Computed values

* rhombohedral Zr2PCl2 [R-3m, rhombohedral]: DFT-r2SCAN average plasma frequency parallel to the layers calculated with r2SCAN 2.14 eV
* orthorhombic BeZrB4 [Cmmm, orthorhombic]: DFT-PBE formation energy per atom -0.5 eV atom⁻¹
* tetragonal GaPO4 [I-4, tetragonal]: DFT-HSE06 net magnetic moment μ 0.0 Bohr magnetons per atom
* hexagonal InLu2C [P63/mmc, hexagonal]: r2SCAN, for the best-conducting or the mean polarisation (remark: above a zero of ε1 at 2.90 eV that is too damped to count) lowest plasmon energy for the most conductive or the average polarisation 13.75 eV
* monoclinic HfMnAg2S4 [Pm, monoclinic]: r2SCAN+rVV10 volume per atom 20 Å^3/atom
* Ac4Bi3Po [I4/mmm]: r2SCAN+rVV10 calculated Eg 0.0 eV
* orthorhombic IrMg2H3 [Fmmm, orthorhombic]: DFT-PBEsol formation energy per atom -0.4 eV atom⁻¹
* ZnSe2O5 [Pbcn]: an independent-particle absorption spectrum (r2SCAN, shifted to HSE06's gap) birefringence at 589 nm 0.087, refractive index at a wavelength of 589 nm 2.03, calculated absorption onset offset E_onset − Eg 0.31 eV